ordered Mg0.5Hg0.5Te (No. 31), Ag substitutional on Hg (AgHg), 1 in 8; HSE06; substitutional energy 0.92 eV
FeIr2 (No. 164), Ru substitutional on Fe (RuFe), 1 in 9; HSE06; substitutional energy 0.19 eV
ordered Si0.5Ge0.5 (No. 91), Sb substitutional on Si (SbSi), 1 in 32; LDA (remark: doubtful: it includes the strain energy of another functional's geometry); substitutional energy 0.73 eV
WSi5C6 (No. 3), B substitutional on C (BC) (next to 3 Si and 1 W), 1 in 12; BEEF-vdW (remark: doubtful: it includes the strain energy of another functional's geometry); substitutional energy 0.15 eV
CrTi2Ge2 (No. 127), W substitutional on Ti (WTi), 1 in 12; r2SCAN; substitutional energy 1.97 eV
Mg3Sn2ZnO6 (Pm), F substituting for O (next to 1 Mg and 3 Sn), 1 in 24; rVV10; substitutional energy -0.12 eV
Cd3SnSe4 (No. 121), Pb substitutional on Sn (PbSn), 1 in 4; LDA (remark: doubtful: it includes the strain energy of another functional's geometry); substitutional energy -0.32 eV
Ni2Sn (No. 194), Al substitutional on Ni (AlNi) (11-fold site), 1 in 24; PET-OMat-S (machine-learned potential); substitutional energy 0.83 eV
HfPd9Sn2 (No. 123), Sb substitutional on Sn (SbSn), 1 in 4; PBEsol; substitutional energy 0.57 eV
In4PAs2Sb (No. 121), Sn substitutional on In (SnIn), 1 in 16; MACE-MPA-0+D3(BJ) (machine-learned potential); substitutional energy 0.63 eV
CaAl2Te4 (No. 66), Se substitutional on Te (SeTe) (site 2 of 2), 1 in 16; HSE06 (remark: doubtful: it includes the strain energy of another functional's geometry); substitutional energy -0.66 eV
Sb4Te3 (No. 12), I substitutional on Te (ITe) (site 2 of 3), 1 in 18; rVV10; substitutional energy -0.28 eV